Calculated properties

r²SCAN+rVV10 gives Ag_3 cluster on the clean ZrN(100) surface (lowest flat-lying form) a minimum Ag–Ag distance within the cluster of 2.77 Å, a nearest-neighbor distance to a surface N atom of 2.86 Å, a net Bader charge of the cluster of -1.35 e, a total Hirshfeld spin moment of the cluster of 0.0 Bohr magnetons and an energy to detach the cluster from the support with its shape held frozen (positive if bound) of 4.22 eV.

HSE06 (relaxed in HSE06) predicts that self-trapped holes (a peroxide at charge +2) in amorphous Ga-Zn oxide (Ga:Zn = 2:1) (on atoms within a few Å of an O site at the top of the valence band, originally bonded to Ga at 1.86 Å, Zn at 1.88 Å, Zn at 2.00 Å, Fermi level at the conduction band minimum, against the perfect film) (remark: a learned potential made the glass; not checked against measurements, and a related check on crystals missed; one site in one model; includes a lasting rearrangement of the glass) has a charged-state formation energy (q = +2) of 4.80 eV.

r²SCAN with HSE06 band edges predicts that a substitutional Nb impurity in diamond cubic elemental silicon (space group Fd-3m, No. 227) has a highest thermodynamically stable charge state of 1 e and a q_min (lowest stable charge state) of -1 e.

RPBE gives Ge on Ru's site next to a vacancy of Ru in hcp Ru (space group P63/mmc) (in the lowest form on its migration path) (remark: a rival form or path lies close; the same calculation in PBEsol missed its lab check) a relaxation volume of -2.9 Å³.